First-principles data

Compound & Space group & System & Theory & Remark & Result \\
\hline
Mo2 S2 Sb1 & #11 & -1% isotropic strain within the (001) plane & WC & - & density of electronic states g(E) within roughly 0.2 eV on either side of the Fermi level 0.326 states/eV per atom \\
Cu1 In1 O1 Te1 & #25 & under 2 GPa & DFT (PBEsol) & - & density of electronic states g(E) within roughly 0.2 eV on either side of the Fermi level 0.302 states/eV per atom; ⟨v$_{F}$⟩ 4.143 10⁵ m/s \\
Ni1 Pd1 & #187 & +1.5% isotropic strain within the (10$\bar{1}$0) plane & DFT (PBE) & - & density of electronic states g(E) within roughly 0.2 eV on either side of the Fermi level 2.057 states/eV per atom; ⟨v$_{F}$⟩ 1.960 10⁵ m/s; degree of spin polarisation around E$_{F}$ -82.78 %; highest spin moment of any atom 0.892 Bohr magnetons; ΔE vs. the undeformed cell 4.481 meV/atom; half-trace of the in-plane stress tensor (compression negative) 3.504 GPa \\
L12 ScPd$_{3}$ & - & - & DFT (PBEsol) & - & density of electronic states g(E) within roughly 0.2 eV on either side of the Fermi level 0.660 states/eV per atom; ⟨v$_{F}$⟩ 3.672 10⁵ m/s; modulus of rigidity (Hill average) 71.55 GPa; Hill-averaged Young's modulus 188.6 GPa; elastic tensor component C$_{11}$ 232.3 GPa; elastic tensor component C$_{12}$ 143.2 GPa \\
Hf1 Si1 & #65 & in the TiSi lattice & optB88-vdW & doubtful & density of electronic states g(E) within roughly 0.2 eV on either side of the Fermi level 0.325 states/eV per atom \\
Nb$_{2}$CIn MAX phase & #194 & - & DFT (PBEsol) & - & density of electronic states g(E) within roughly 0.2 eV on either side of the Fermi level 0.443 states/eV per atom \\
Al1 Cu1 O2 & #99 & - & DFT (LDA) & - & density of electronic states g(E) within roughly 0.2 eV on either side of the Fermi level 0.282 states/eV per atom; ⟨v$_{F}$⟩ 1.770 10⁵ m/s \\
Co2 Ir1 Ru1 & #12 & -0.8% axial strain in the [010] direction & DFT (PBE) & - & density of electronic states g(E) within roughly 0.2 eV on either side of the Fermi level 1.436 states/eV per atom; ⟨v$_{F}$⟩ 3.330 10⁵ m/s; degree of spin polarisation around E$_{F}$ -8.26 %; highest spin moment of any atom 1.193 Bohr magnetons; ΔE vs. the undeformed cell 1.046 meV/atom; uniaxial stress (+ tensile, − compressive) -3.344 GPa \\
Al1 Co1 Ni1 & #107 & - & DFT (PBEsol) & - & density of electronic states g(E) within roughly 0.2 eV on either side of the Fermi level 1.458 states/eV per atom; ⟨v$_{F}$⟩ 1.757 10⁵ m/s; degree of spin polarisation around E$_{F}$ -63.44 %; highest spin moment of any atom 0.979 Bohr magnetons \\
Si4GeC3 & P-43m & -2% biaxial strain in the (110) plane & DFT (LDA) & - & density of electronic states g(E) within roughly 0.2 eV on either side of the Fermi level 0.109 states/eV per atom \\
Ag2 I3 & #167 & under 3 GPa & DFT (PBEsol) & - & density of electronic states g(E) within roughly 0.2 eV on either side of the Fermi level 0.893 states/eV per atom \\
Ge2 La1 Ru2 & #139 & -2% isotropic strain within the (110) plane & DFT (PBE) & - & density of electronic states g(E) within roughly 0.2 eV on either side of the Fermi level 0.456 states/eV per atom; ΔE vs. the undeformed cell 11.51 meV/atom; half-trace of the in-plane stress tensor (compression negative) -4.963 GPa \\
Mo1 Re1 S2 Se2 & #6 & - & DFT (r2SCAN) & - & density of electronic states g(E) within roughly 0.2 eV on either side of the Fermi level 0.440 states/eV per atom \\
Cu1 In2 Sn1 & #12 & under 1.5 GPa & DFT (PBE) & - & density of electronic states g(E) within roughly 0.2 eV on either side of the Fermi level 0.382 states/eV per atom; ⟨v$_{F}$⟩ 11.24 10⁵ m/s \\
As1 Li2 N1 Pb1 & #123 & under biaxial strain of +1% in the (001) plane, other dimensions fixed & WC & - & density of electronic states g(E) within roughly 0.2 eV on either side of the Fermi level 0.601 states/eV per atom \\
TaC & P63/mmc & started as wurtzite & r²SCAN+rVV10 & - & density of electronic states g(E) within roughly 0.2 eV on either side of the Fermi level 0.397 states/eV per atom; ⟨v$_{F}$⟩ 6.607 10⁵ m/s; total energy with respect to the NaCl-type structure 185.8 meV/atom \\